Sr2Hg3Al in P-6m2, no. 187
functional: DFT-PBEsol
volume: 27 Å^3/atom

MgHgPbGeAs4 in C2, no. 5
functional: DFT-r2SCAN
volume: 27 Å^3/atom

K2Cu2Si3C in I4mm, no. 107
functional: DFT-HSE06
volume: 36 Å^3/atom

ScAu2Al in Fm-3m
functional: r2SCAN+D3(BJ)
volume: 17 Å^3/atom

Pt4ZnCd2Al in Fmm2, no. 42
functional: DFT-PBEsol
volume: 15 Å^3/atom

SnGeS4 in I-4, no. 82
functional: DFT (LDA)
remark: doubtful: it relaxed to a cell whose proportions differ from the given one's by over 8%
volume: 24 Å^3/atom

ZrRuIrAl in F-43m, no. 216
functional: DFT-r2SCAN
volume: 16 Å^3/atom

SrMnZrN3 in P2_1/m, no. 11
functional: DFT-r2SCAN
remark: doubtful
volume: 15 Å^3/atom

SrNiH6 in R-3m, no. 166
functional: DFT-HSE06
volume: 9 Å^3/atom

PdPt3Ni4Ge2Ti2 in I4mm, no. 107
functional: DFT-r2SCAN
volume: 14 Å^3/atom

CsTlTcFCl5 in Imm2, no. 44
functional: PET-MAD-S 1.6 (machine-learned potential)
volume: 27 Å^3/atom

Ni6TiSi4 in P-6m2, no. 187
functional: MACE-MPA-0 (machine-learned potential)
volume: 12 Å^3/atom

Y3RhAgPdGa3 in P-6, no. 174
functional: optPBE-vdW
volume: 20 Å^3/atom

Au2SnBi2 in P21/m
functional: SevenNet-l3i5 (machine-learned potential)
volume: 27 Å^3/atom

Mg2PtH4 in Fmmm
functional: SevenNet-0 (machine-learned potential)
remark: doubtful: it relaxed to a cell whose proportions differ from the given one's by over 8%
volume: 9 Å^3/atom

BaTl2O2 in R-3m, no. 166
functional: SevenNet-0+D3(BJ) (machine-learned potential)
volume: 23 Å^3/atom

ScAuAgGa in F-43m, no. 216
functional: PET-OMAD-S (machine-learned potential)
volume: 17 Å^3/atom

Sr2GeAsSb in P-1
functional: DFT-r2SCAN
volume: 32 Å^3/atom

Ca5Pd4Ag in P4/mmm, no. 123
functional: DFT-PBEsol
volume: 22 Å^3/atom

Cr12IrRh3 in Fm-3, no. 202
functional: DFT-r2SCAN
volume: 12 Å^3/atom

MnFeCo2Ni6 in P2_1/m, no. 11
functional: DFT-r2SCAN
volume: 11 Å^3/atom

Nb3PtS8 in P-3m1, no. 164
functional: rVV10
volume: 20 Å^3/atom

Pb2CdTe3 in Immm
functional: PET-MAD-S 1.6 (machine-learned potential)
volume: 33 Å^3/atom

TiFeH in Pmma, no. 51
functional: SOGGA11
volume: 10 Å^3/atom

TaRhNi4 in F-43m, no. 216
functional: DFT-r2SCAN
volume: 12 Å^3/atom

KCaP in P4/nmm
functional: DFT-PBEsol
volume: 30 Å^3/atom

Ca2Ni in Pnma, no. 62
functional: PET-OMat-S (machine-learned potential)
volume: 29 Å^3/atom

Nb2Mo2Co3 in P3m1, no. 156
functional: PET-OMat-S (machine-learned potential)
volume: 14 Å^3/atom

NaLiMnBr2Cl2 in Pm, no. 6
functional: MACE-MPA-0 (machine-learned potential)
volume: 25 Å^3/atom

K2SrZn2S4 in C2/m, no. 12
functional: PET-OMat-S (machine-learned potential)
volume: 26 Å^3/atom

Y6Zn3SiGe2 in C2/m, no. 12
functional: DFT-PBEsol
volume: 21 Å^3/atom

NaLi3Ca4Tl4Sn4 in P-43m, no. 215
functional: DFT-HSE06
volume: 26 Å^3/atom